{"formula": "R-3m Bi2Se3(0001) on P42/nmc HfO2(101)", "xc": "r2SCAN+rVV10", "work of separation per unit area [J m-2]": 0.311, "shortest distance across the interface [Å]": 3.07, "interface dipole [eV]": -0.237}
{"formula": "cubic GaP(110)/rhombohedral RbErO2(10-14)", "xc": "r2SCAN+rVV10", "work of separation per unit area [J m-2]": 0.527, "shortest distance across the interface [Å]": 1.86, "interface dipole [eV]": 1.80}
{"formula": "antiperovskite Na3OCl(100)/cubic PbSe(100)", "xc": "r2SCAN+rVV10", "work of separation per unit area [J m-2]": 1.32, "shortest distance across the interface [Å]": 2.38, "interface dipole [eV]": -1.68}
{"formula": "trigonal SrZn2P2(0001)/rhombohedral KHoS2(0001)", "xc": "r2SCAN+rVV10", "work of separation per unit area [J m-2]": 0.328, "shortest distance across the interface [Å]": 3.29, "interface dipole [eV]": 1.60}
{"formula": "TiSi2(021) [Cmcm]/bcc K(110)", "xc": "r2SCAN+rVV10", "work of separation per unit area [J m-2]": 1.09, "shortest distance across the interface [Å]": 3.27, "contact potential difference Φ(TiSi2) − Φ(K) [eV]": 2.43}
{"formula": "orthorhombic SrSi6N8(100)/SnSe(010) [Cmcm], lattice match 2", "xc": "r2SCAN+rVV10", "work of separation per unit area [J m-2]": 0.822, "shortest distance across the interface [Å]": 2.12, "interface dipole [eV]": 0.205}
{"formula": "perovskite GdScO3(001)/rhombohedral BiFeO3(11-20), lattice match 2", "xc": "r2SCAN+rVV10", "work of separation per unit area [J m-2]": 2.87, "shortest distance across the interface [Å]": 1.97, "interface dipole [eV]": -0.813}
{"formula": "cubic TaN(100)/monoclinic TaTe2(20-1)", "xc": "r2SCAN+rVV10", "work of separation per unit area [J m-2]": 1.39, "shortest distance across the interface [Å]": 2.86, "contact potential difference Φ(TaN) − Φ(TaTe2) [eV]": -1.98}
{"formula": "monoclinic La2Si2O7(011)/monoclinic LaTaO4(100)", "xc": "r2SCAN+rVV10", "work of separation per unit area [J m-2]": 1.69, "shortest distance across the interface [Å]": 2.31, "interface dipole [eV]": -2.11}
{"formula": "cubic YSe(100)/trigonal Ce2N2Se(01-11)", "xc": "r2SCAN+rVV10", "remark": "this method failed a lab check: work of separation", "work of separation per unit area [J m-2]": 1.28}
{"formula": "Pm-3m HoMg(110) on Im-3m W(110)", "xc": "r2SCAN+rVV10", "work of separation per unit area [J m-2]": 3.24, "shortest distance across the interface [Å]": 2.76, "contact potential difference Φ(HoMg) − Φ(W) [eV]": -1.32}
{"formula": "hexagonal Mg(0001)/tetragonal Y2BiO2(103)", "xc": "r2SCAN+rVV10", "work of separation per unit area [J m-2]": 0.982, "shortest distance across the interface [Å]": 2.02, "contact potential difference Φ(Mg) − Φ(Y2BiO2) [eV]": 0.0854}
{"formula": "fcc Pd(110)/rhombohedral TiNb3O6(10-11)", "xc": "r2SCAN+rVV10", "remark": "this method failed a lab check: work of separation", "work of separation per unit area [J m-2]": 1.44}
{"formula": "cubic TiRu(111)/tetragonal WO3(001)", "xc": "r2SCAN+rVV10", "remark": "this method failed a lab check: work of separation", "work of separation per unit area [J m-2]": 2.78}
{"formula": "tetragonal ZrS(001)/tetragonal ZrSiS(001)", "xc": "r2SCAN+rVV10", "work of separation per unit area [J m-2]": 1.30, "shortest distance across the interface [Å]": 2.79, "contact potential difference Φ(ZrS) − Φ(ZrSiS) [eV]": -1.31}
{"formula": "Sr(001) on V2C(110) (ζ-Fe2N structure)", "xc": "r2SCAN+rVV10", "interface separation energy [J m-2]": 2.00, "work of adhesion (limited to the metal's work of cohesion) [J m-2]": 0.837, "wetting angle [degrees]": 0, "equilibrium interface separation deq [Å]": 1.93}
{"formula": "fcc Pt(110)/half-Heusler VFeSb(110)", "xc": "r2SCAN+rVV10", "remark": "this method failed a lab check: work of separation", "work of separation per unit area [J m-2]": 4.15}
{"formula": "tetragonal NbAs(103)/hexagonal Ru(10-11), lattice match 3", "xc": "r2SCAN+rVV10", "work of separation per unit area [J m-2]": 3.73, "shortest distance across the interface [Å]": 2.29, "contact potential difference Φ(NbAs) − Φ(Ru) [eV]": -0.195}
{"formula": "D022 NbGa3(112)/orthorhombic AlInN2(010) [wurtzite (10-10)]", "xc": "r2SCAN+rVV10", "remark": "this method failed a lab check: work of separation", "work of separation per unit area [J m-2]": 2.08}
{"formula": "hexagonal AgCoO2(10-10)/cubic InP(110)", "xc": "r2SCAN+rVV10", "work of separation per unit area [J m-2]": 1.02, "shortest distance across the interface [Å]": 2.16, "interface dipole [eV]": 0.184}
{"formula": "fcc Al(100)/tetragonal Zr3Si(100)", "xc": "r2SCAN+rVV10", "work of separation per unit area [J m-2]": 3.23, "shortest distance across the interface [Å]": 2.57, "contact potential difference Φ(Al) − Φ(Zr3Si) [eV]": 0.664}
{"formula": "tetragonal TiAl(001)/cubic ZrN(100), lattice match 2", "xc": "r2SCAN+rVV10", "work of separation per unit area [J m-2]": 3.30, "shortest distance across the interface [Å]": 2.11, "contact potential difference Φ(TiAl) − Φ(ZrN) [eV]": 2.38}
{"formula": "PbFCl-type LaSF(001)/orthorhombic Ca2Si(001)", "xc": "r2SCAN+rVV10", "work of separation per unit area [J m-2]": 0.878, "shortest distance across the interface [Å]": 2.70, "interface dipole [eV]": 1.61}
{"formula": "Au(001) on a rutile-type SnO2(101) substrate", "xc": "r2SCAN+rVV10", "remark": "this method failed a lab check: a work of adhesion's change between two substrates", "interface separation energy [J m-2]": 1.22, "work of adhesion (limited to the metal's work of cohesion) [J m-2]": 1.22, "wetting angle [degrees]": 97.3}
{"formula": "rutile IrO2(100)/tetragonal TiGa3(112)", "xc": "r2SCAN+rVV10", "work of separation per unit area [J m-2]": 3.52, "shortest distance across the interface [Å]": 1.81, "contact potential difference Φ(IrO2) − Φ(TiGa3) [eV]": 1.99}
{"formula": "tetragonal PrOI(001)/tetragonal BaTiO3(100), lattice match 2", "xc": "r2SCAN+rVV10", "work of separation per unit area [J m-2]": 0.299, "shortest distance across the interface [Å]": 3.27, "interface dipole [eV]": -0.187}
{"formula": "Sn(100) on an Al2O3(01−12) (corundum type) substrate", "xc": "r2SCAN+rVV10", "remark": "this method failed a lab check: a work of adhesion's change between two substrates", "interface separation energy [J m-2]": 0.560, "work of adhesion (limited to the metal's work of cohesion) [J m-2]": 0.555, "wetting angle [degrees]": 93.7, "experimental value": "Sn on Al2O3: work of adhesion = 0.204 J/m² (liquid metal, at metal's melting point)"}
{"formula": "C2/m TaSb2(20-1) on P-3m1 Sb2Te(0001)", "xc": "r2SCAN+rVV10", "work of separation per unit area [J m-2]": 0.485, "shortest distance across the interface [Å]": 3.08, "contact potential difference Φ(TaSb2) − Φ(Sb2Te) [eV]": 0.529}
{"formula": "cubic MgAu(110)/cubic MgPd(110)", "xc": "r2SCAN+rVV10", "work of separation per unit area [J m-2]": 2.40, "shortest distance across the interface [Å]": 2.75, "contact potential difference Φ(MgAu) − Φ(MgPd) [eV]": 0.0242}
{"formula": "CsCl-type TmTl(110)/tetragonal CdZnTe2(100) [zincblende (110)]", "xc": "r2SCAN+rVV10", "remark": "this method failed a lab check: work of separation", "work of separation per unit area [J m-2]": 1.07}
{"formula": "rhombohedral MoB2(10-14)/tetragonal YSi2(101), lattice match 2", "xc": "r2SCAN+rVV10", "work of separation per unit area [J m-2]": 2.63, "shortest distance across the interface [Å]": 2.03, "contact potential difference Φ(MoB2) − Φ(YSi2) [eV]": 1.30}
{"formula": "hexagonal Hf5Al3N(10-10)/WC-type MoP(0001)", "xc": "r2SCAN+rVV10", "work of separation per unit area [J m-2]": 4.46, "shortest distance across the interface [Å]": 2.58, "contact potential difference Φ(Hf5Al3N) − Φ(MoP) [eV]": 0.434}